## GaAlO3 [R3c]
DFT-LDA results
remark: doubtful: it includes the strain energy of another functional's geometry
energy of formation: -2.8 eV per atom

## CaGa2Al2 [C2/m]
GGA-PBE results
energy of formation: -0.3 eV per atom

## MnNiGaO4 [Imma, no. 74]
PBE+U results
energy of formation: -1.8 eV per atom

## Hf3NbSe8, 2D form
GGA-PBE results
energy of formation: -1.2 eV per atom

## Ta2SbVO10 [Pm, no. 6]
GGA-PBE results
remark: doubtful: it includes the strain energy of another functional's geometry
energy of formation: -2.2 eV per atom

## SnCSi2O8 [P3m1, no. 156]
GGA-PBE results
remark: doubtful: it includes the strain energy of another functional's geometry
energy of formation: -1.7 eV per atom

## MgZnNBr [R3m, no. 160]
PET-OMat-S+D3(BJ) (machine-learned potential) results
energy of formation: -0.7 eV per atom

## MgO [F-43m]
GGA-PBEsol results
energy of formation: -2.6 eV per atom
experimental value: MgO (rock salt, Fm-3m): formation enthalpy -143.9 kcal/mol

## Ba2SnTiO6 [P4mm, no. 99], initial structure: P4mm
rSCAN results
energy of formation: -3.0 eV per atom

## ordered WS0.5SeTe0.5 [P3m1, no. 156], 10% unlike-species pairs, P3m1 ordering
DFT-LDA results
remark: doubtful: it includes the strain energy of another functional's geometry
energy of formation: -0.5 eV per atom

## ordered Cd0.5Zn0.5S0.5Se0.5 [P3m1, no. 156]
PBE+D3(BJ) results
remark: doubtful: it includes the strain energy of another functional's geometry
energy of formation: -0.6 eV per atom

## Ga4ISe2S [Cm, no. 8]
GGA-PBE results
energy of formation: -0.3 eV per atom

## Na3Cl2F [I4/mmm, no. 139]
SevenNet-0+D3(BJ) (machine-learned potential) results
energy of formation: -2.2 eV per atom

## HfWSi4 [P2/c, no. 13]
r2SCAN meta-GGA results
remark: doubtful: it includes the strain energy of another functional's geometry
energy of formation: -0.3 eV per atom

## CuAu-ordered GaAlN2 [P-4m2]
WC results
remark: doubtful: it includes the strain energy of another functional's geometry
energy of formation: -1.0 eV per atom

## NaHTeO4 [P21/c, no. 14]
MACE-MPA-0+D3(BJ) (machine-learned potential) results
energy of formation: -1.3 eV per atom

## NaGaSeTe [P3m1]
PBE+D3(BJ) results
energy of formation: -0.2 eV per atom

## RbAgI2 [P-3m1, no. 164]
PET-OMat-S (machine-learned potential) results
energy of formation: -0.9 eV per atom

## CoPt3GeSi3 [Pm, no. 6]
DFT-LDA results
energy of formation: -0.6 eV per atom

## ordered ScIn0.5Ga0.5O3 [R3, no. 146]
DFT-LDA results
energy of formation: -3.0 eV per atom

## ZrSiC2 [P-4m2, no. 115]
LAK results
remark: doubtful: it includes the strain energy of another functional's geometry
energy of formation: 0.0 eV per atom

## orthorhombic GeS
r2SCAN+rVV10 results
energy of formation: -0.3 eV per atom
experimental value: formation enthalpy -69 kJ/mol (orthorhombic)

## RuRhGa2 [P4/mmm, no. 123]
PET-OMat-S (machine-learned potential) results
energy of formation: -0.5 eV per atom

## ordered K0.5Li0.5BiO3 [R32, no. 155]
GGA-PBEsol results
energy of formation: -1.2 eV per atom